Task: estimate the DFT-HSE06 result for Rb12K12AgO6Cl11 [No. 5].
Answer: calculated band gap E_g 2.63 eV

Q: What does DFT-r2SCAN give for Ni9Pt [No. 139]?
A: The largest local moment is 0.88 μB, the saturation magnetisation μ_0M_s is 0.73 T and the modulus of the electron spin polarization P(E_F) is 78 %.

Task: estimate the DFT-r2SCAN result for the (001) surface of SrBiCuS3 [No. 63].
Answer: ionization potential (IP) 4.53 eV

Task: estimate the DFT-r2SCAN result for ScPS [No. 62].
Answer: area-averaged γ of the equilibrium crystal shape (ECS) 0.57 J m⁻², Wulff area fraction of the main facet family 44 %, flatness of the equilibrium crystal shape 1.97, elongation of the equilibrium crystal habit 1, sphericity Ψ of the equilibrium particle shape 0.82 and formation energy of a 5 nm nanoparticle -1.483 eV/atom

Q: What does DFT-r2SCAN give for V14N15 [No. 166]?
A: The formation energy from the elements is -1.25 eV/atom.

Q: What does DFT-r2SCAN give for CuMo2SbO8 [No. 15]?
A: The calculated E_g (direct) is 0.83 eV.

Task: estimate the DFT-HSE06 result for LiPtAsS2 [No. 4].
Answer: calculated band gap E_g 2.44 eV

Task: estimate the r2SCAN+rVV10 result for the (3-1-21) surface of MoB6O12 [No. 148] (remark: a learned potential puts a cut that couldn't be used 0.11 J/m² lower).
Answer: semilocal IP 8.13 eV and electron affinity χ from a semilocal functional 5.10 eV